Formula & Space group & Theory & Bulk modulus K [GPa] \\
\hline
cesium yttrium bismuth hydride CsYBiH & P3m1 & PET-MAD-S 1.6 (machine-learned potential) & 18 \\
EuSb2O4I & P4/mmm, tetragonal & PBEsol & 72 \\